First-principles data

| Crystal | Case | Theory | Remark | Result |
|---|---|---|---|---|
| a-InGaZnO<sub>4</sub> cooled at a rate of 3 × 10¹² K/s | O atom (bonded to 2 Ga and 1 Zn; 3.12 Å from the defect) at an O vacancy holding one H (charge -1; as H on metal; the missing O was bonded to 2 Ga and 1 Zn; nearest metals Ga at 1.6 Å, Zn at 1.7 Å, Ga at 2.1 Å, Ga at 3.1 Å and Zn at 3.5 Å) | HSE06 on r2SCAN geometries | such values missed their lab check; a learned potential made the glass; it may ionize in a larger cell; metals trap two of the electrons, and in HSE06 such forms are almost never as stable as charge +1 | NQCC C_Q for ¹⁷O 5.58 MHz |
| amorphous In-Ga oxide (In:Ga = 1:5) | O atom (bonded to 3 Ga; 3.14 Å from the defect) at interstitial H (charge +1; as a hydroxyl; nearest metals Ga at 2.5 Å, Ga at 2.5 Å, Ga at 2.7 Å, Ga at 2.8 Å and Ga at 3.1 Å) | r2SCAN meta-GGA | such values missed their lab check; a learned potential made the glass | NQCC C_Q for ¹⁷O 3.46 MHz; EFG asymmetry parameter η 0.40 |
| amorphous In-Ga-Zn-O (In:Ga:Zn = 4:2:3) | O atom (bonded to 3 In and 1 Zn; 2.55 Å from the defect) at an O vacancy holding two H (charge 0; as two H on metals; the missing O was bonded to 2 In and 2 Ga; nearest metals Ga at 1.7 Å, Ga at 2.2 Å, In at 2.4 Å, In at 2.4 Å and Zn at 3.6 Å) | HSE06 on r2SCAN geometries | such values missed their lab check; a learned potential made the glass | NQCC C_Q for ¹⁷O 2.66 MHz |
| Ga<sub>2</sub>O<sub>3</sub> in the amorphous phase | O atom (bonded to 3 Ga; 3.03 Å from the defect) at interstitial H (charge +1; as a hydroxyl; nearest metals Ga at 2.4 Å, Ga at 2.5 Å, Ga at 2.6 Å, Ga at 2.6 Å and Ga at 2.7 Å) | LAK on r2SCAN geometries | such values missed their lab check; a learned potential made the glass | NQCC C_Q for ¹⁷O 5.42 MHz |
| amorphous In-Ga-Zn-O (In:Ga:Zn = 3:1:1) | O atom (bonded to 2 In and 1 Zn; 2.14 Å from the defect) at interstitial H (charge +1; as a hydroxyl; nearest metals Ga at 2.5 Å, Zn at 2.6 Å, In at 2.7 Å, In at 2.9 Å and In at 3.1 Å) | HSE06 on r2SCAN geometries | such values missed their lab check; a learned potential made the glass | NQCC C_Q for ¹⁷O 3.30 MHz |
| amorphous In-Ga-Zn-O (In:Ga:Zn = 5:1:3) | O atom (neighbours Ga at 1.81 Å (which has 4 O), Zn at 1.93 Å (4 O), In at 2.08 Å (5 O); 2.86 Å from the defect) at an O vacancy holding one H (charge +1; as H on metal; the missing O was bonded to 2 In, 1 Ga and 1 Zn; nearest metals Ga at 2.0 Å, In at 2.3 Å, In at 2.5 Å, Zn at 2.5 Å and In at 3.4 Å) | LAK on r2SCAN geometries | such values missed their lab check; a learned potential made the glass | NQCC C_Q for ¹⁷O 4.13 MHz; EFG asymmetry parameter η 0.28 |
| amorphous In2O3 | O atom (bonded to 4 In; 3.12 Å from the defect) at an O vacancy (charge 0; the missing O was bonded to 4 In; nearest metals In at 2.0 Å, In at 2.0 Å, In at 2.4 Å, In at 2.7 Å and In at 4.0 Å) | HSE06 on r2SCAN geometries | such values missed their lab check; a learned potential made the glass; it may ionize in a larger cell | NQCC C_Q for ¹⁷O -1.64 MHz |
| a-In-Zn-O (cation ratio In:Zn = 1:3) | O atom (bonded to 2 In and 2 Zn; 2.87 Å from the defect) at an O vacancy (charge 0; the missing O was bonded to 2 In and 1 Zn; nearest metals Zn at 1.6 Å, In at 1.9 Å, In at 2.3 Å, Zn at 2.7 Å and Zn at 3.1 Å) | r2SCAN meta-GGA | such values missed their lab check; a learned potential made the glass; it may ionize in a larger cell | NQCC C_Q for ¹⁷O -2.35 MHz; EFG asymmetry parameter η 0.52 |
| amorphous In-Ga-Zn-O (In:Ga:Zn = 1:4:1) | O atom (bonded to 1 In, 1 Ga and 1 Zn; 3.76 Å from the defect) at interstitial H (charge -1; as a hydroxyl; nearest metals Ga at 2.4 Å, Zn at 2.5 Å, Zn at 2.5 Å, Ga at 2.8 Å and In at 3.0 Å) | LAK on r2SCAN geometries | such values missed their lab check; a learned potential made the glass; it may ionize in a larger cell; metals trap two of the electrons, and in HSE06 such forms are almost never as stable as charge +1 | NQCC C_Q for ¹⁷O 4.91 MHz |
| amorphous In-Ga-Zn oxide (In:Ga:Zn = 3:1:2) | O atom (bonded to 1 In and 2 Ga; 3.29 Å from the defect) at interstitial H (charge -1; as H on metal; nearest metals In at 1.8 Å, In at 2.1 Å, Zn at 2.6 Å, Ga at 3.1 Å and In at 3.2 Å) | HSE06 on r2SCAN geometries | such values missed their lab check; a learned potential made the glass; usually not the lowest form at this charge | NQCC C_Q for ¹⁷O 5.74 MHz |
| amorphous In-Ga-Zn-O (In:Ga:Zn = 3:2:1) | O atom (bonded to 4 In; 3.18 Å from the defect) at interstitial H (charge +1; as a hydroxyl; nearest metals In at 2.4 Å, In at 2.6 Å, Ga at 2.6 Å, Ga at 2.6 Å and Zn at 2.7 Å) | LAK on r2SCAN geometries | such values missed their lab check; a learned potential made the glass; the sign means little, as η is near 1 | NQCC C_Q for ¹⁷O -1.95 MHz |
| amorphous In-Ga-Zn-O (In:Ga:Zn = 1:3:6) | O atom (bonded to 1 In, 1 Ga and 1 Zn; 3.77 Å from the defect) at an O vacancy holding one H (charge +1; as H on metal; the missing O was bonded to 2 In, 1 Ga and 1 Zn; nearest metals In at 1.8 Å, Zn at 2.2 Å, Ga at 2.2 Å, In at 2.5 Å and Zn at 3.4 Å) | LAK on r2SCAN geometries | such values missed their lab check; a learned potential made the glass; includes a lasting rearrangement of the glass | NQCC C_Q for ¹⁷O 6.13 MHz |
| amorphous In-Ga oxide (In:Ga = 3:1) | O atom (bonded to 2 In and 1 Ga at 1.85 to 2.13 Å), defect-free, quenched sample 3 | HSE06 on r2SCAN geometries | such values missed their lab check; a learned potential made the glass | NQCC C_Q for ¹⁷O 4.04 MHz |
| amorphous In-Ga-Zn oxide (In:Ga:Zn = 1:2:1) | O atom (bonded to 2 In and 1 Ga; 2.78 Å from the defect) at an O vacancy holding one H (charge +1; as H on metal; the missing O was bonded to 1 In, 2 Ga and 1 Zn; nearest metals Ga at 1.8 Å, In at 2.0 Å, Ga at 2.5 Å, Zn at 2.6 Å and Ga at 3.7 Å) | r2SCAN meta-GGA | such values missed their lab check; a learned potential made the glass | NQCC C_Q for ¹⁷O 4.81 MHz; EFG asymmetry parameter η 0.33 |
| amorphous In-Ga oxide (In:Ga = 1:1) | O atom (bonded to 1 In and 2 Ga at 1.82 to 2.09 Å), defect-free, quenched sample 4 | LAK on r2SCAN geometries | such values missed their lab check; a learned potential made the glass | NQCC C_Q for ¹⁷O 4.92 MHz |
| amorphous In-Ga-Zn-O (In:Ga:Zn = 10:1:1) | O atom (bonded to 3 In at 2.00 to 2.18 Å), defect-free, quenched sample 1 | HSE06 on r2SCAN geometries | such values missed their lab check; a learned potential made the glass | NQCC C_Q for ¹⁷O 4.04 MHz |